When AlPd6Cr (space group No. 65) is calculated with r2SCAN with spin–orbit coupling, the magnetic anisotropy energy density is 0.099 MJ/m³ and the E_MAE is 0.072 meV per magnetic atom. We ran r2SCAN with spin–orbit coupling on MnHfBr6 (space group P-31c) and found that its magnetic anisotropy energy density is -0.0033 MJ/m³ and its E_MAE is -0.0049 meV per magnetic atom. We ran r2SCAN with spin–orbit coupling on CoNi2Ge (space group No. 139) and found that its magnetic anisotropy energy density is 0.21 MJ/m³, its E_MAE is 0.059 meV per magnetic atom, its magnetocrystalline anisotropy field μ₀H_A is 1.0 T, its magnetic hardness parameter √(K/(μ₀M_s²)) is 0.98 and its theoretical maximum energy product is 55 kJ/m³. We ran r2SCAN with spin–orbit coupling on Al6Ga2Fe (space group No. 189) and found that its magnetic anisotropy energy density is 0.030 MJ/m³ and its E_MAE is 0.026 meV per magnetic atom. We ran r2SCAN with spin–orbit coupling on LaCo2GaN (space group Cmcm) and found that its magnetic anisotropy energy density is 0.55 MJ/m³ and its E_MAE is 0.13 meV per magnetic atom. When La2MnRh3Sb4 (space group P-4m2) is calculated with r2SCAN with spin–orbit coupling, the magnetic anisotropy energy density is -0.17 MJ/m³ and the E_MAE is -0.24 meV per magnetic atom. We ran r2SCAN with spin–orbit coupling on Pt2Ni9Co (space group No. 123) and found that its magnetic anisotropy energy density is -0.12 MJ/m³ and its E_MAE is -0.010 meV per magnetic atom. We ran r2SCAN with spin–orbit coupling on Ni2CoSe2 (space group Ibam) and found that its magnetic anisotropy energy density is 0.42 MJ/m³ and its E_MAE is 0.060 meV per magnetic atom. We ran r2SCAN with spin–orbit coupling on Ti3Co2Pd (space group P4/mmm) and found that its magnetic anisotropy energy density is -0.13 MJ/m³ and its E_MAE is -0.035 meV per magnetic atom. We ran r2SCAN with spin–orbit coupling on ZnPt5Mn2 (space group No. 55) and found that its magnetic anisotropy energy density is 0.79 MJ/m³, its E_MAE is 0.29 meV per magnetic atom and its magnetocrystalline anisotropy field μ₀H_A is 2.2 T. When Al4Ni5Fe (space group No. 123) is calculated with r2SCAN with spin–orbit coupling, the magnetic anisotropy energy density is -0.24 MJ/m³ and the E_MAE is -0.18 meV per magnetic atom. When FeMnV (space group No. 156) is calculated with r2SCAN with spin–orbit coupling, the magnetic anisotropy energy density is 0.0043 MJ/m³ and the E_MAE is 0.0003 meV per magnetic atom. We ran r2SCAN with spin–orbit coupling on RuCoLa2Ge2 (space group No. 115) and found that its magnetic anisotropy energy density is 0.043 MJ/m³ and its E_MAE is 0.034 meV per magnetic atom. We ran r2SCAN with spin–orbit coupling on FeHfSi (space group No. 189) and found that its magnetic anisotropy energy density is -1.01 MJ/m³ and its E_MAE is -0.28 meV per magnetic atom. When Cu2Sb-type dimanganese antimonide is calculated with r2SCAN with spin–orbit coupling, the magnetic anisotropy energy density is 0.012 MJ/m³ and the E_MAE is 0.0021 meV per magnetic atom. When it is measured, the magnetic anisotropy constant is -0.05 MJ/m³ (tetragonal, 200 K, K1). We ran r2SCAN with spin–orbit coupling on Al2VO7B2 (space group No. 155) and found that its magnetic anisotropy energy density is -0.20 MJ/m³ and its E_MAE is -0.18 meV per magnetic atom. We ran r2SCAN with spin–orbit coupling on FeNbGe (space group No. 189) and found that its magnetic anisotropy energy density is 0.12 MJ/m³ and its E_MAE is 0.034 meV per magnetic atom. When Mg2Co12P7 (space group P-6) is calculated with r2SCAN with spin–orbit coupling, the magnetic anisotropy energy density is 0.17 MJ/m³, the E_MAE is 0.085 meV per magnetic atom, the magnetocrystalline anisotropy field μ₀H_A is 2.2 T, the magnetic hardness parameter √(K/(μ₀M_s²)) is 2.31 and the theoretical maximum energy product is 8 kJ/m³. When Ti6Fe5Ni (space group Cmmm) is calculated with r2SCAN with spin–orbit coupling, the magnetic anisotropy energy density is 0.039 MJ/m³ and the E_MAE is 0.0064 meV per magnetic atom. When In5Co2Ti4 (space group No. 10) is calculated with r2SCAN with spin–orbit coupling, the magnetic anisotropy energy density is 0.054 MJ/m³ and the E_MAE is 0.033 meV per magnetic atom. We ran r2SCAN with spin–orbit coupling on Cu2PdCoSc4 (space group No. 166) and found that its magnetic anisotropy energy density is 0.035 MJ/m³ and its E_MAE is 0.029 meV per magnetic atom. We ran r2SCAN with spin–orbit coupling on GaMnRu2 (space group No. 123) and found that its magnetic anisotropy energy density is 0.47 MJ/m³ and its E_MAE is 0.16 meV per magnetic atom. We ran r2SCAN with spin–orbit coupling on FeHfGe (space group No. 139) and found that its magnetic anisotropy energy density is -0.98 MJ/m³ and its E_MAE is -0.29 meV per magnetic atom. When Mn4MoHf (space group No. 216) is calculated with r2SCAN with spin–orbit coupling, the magnetic anisotropy energy density is 0.93 MJ/m³ and the E_MAE is 0.13 meV per magnetic atom. When RhNiCoV (space group No. 47) is calculated with r2SCAN with spin–orbit coupling, the magnetic anisotropy energy density is 0.0009 MJ/m³ and the E_MAE is 0.0001 meV per magnetic atom. We ran r2SCAN with spin–orbit coupling on IrNi12Ge3 (space group No. 123) and found that its magnetic anisotropy energy density is -1.71 MJ/m³ and its E_MAE is -0.32 meV per magnetic atom. When Ti2Co2Au (space group P4/mbm) is calculated with r2SCAN with spin–orbit coupling, the magnetic anisotropy energy density is 3.09 MJ/m³ and the E_MAE is 0.66 meV per magnetic atom. We ran r2SCAN with spin–orbit coupling on MnTlSbCl6 (space group No. 149) and found that its magnetic anisotropy energy density is 0.0050 MJ/m³. We ran r2SCAN with spin–orbit coupling on Al3Mn2 (space group No. 139) and found that its magnetic anisotropy energy density is 0.19 MJ/m³ and its E_MAE is 0.043 meV per magnetic atom. When TiMnS4 (space group No. 10) is calculated with r2SCAN with spin–orbit coupling, the magnetic anisotropy energy density is 0.022 MJ/m³ and the E_MAE is 0.015 meV per magnetic atom. We ran r2SCAN with spin–orbit coupling on RhBaKO3 (space group No. 12) and found that its magnetic anisotropy energy density is 1.67 MJ/m³ and its E_MAE is 1.1 meV per magnetic atom. When MnNiSe4 (space group No. 10) is calculated with r2SCAN with spin–orbit coupling, the magnetic anisotropy energy density is 0.57 MJ/m³, the E_MAE is 0.42 meV per magnetic atom, the magnetocrystalline anisotropy field μ₀H_A is 4.5 T, the magnetic hardness parameter √(K/(μ₀M_s²)) is 2.67 and the theoretical maximum energy product is 20 kJ/m³.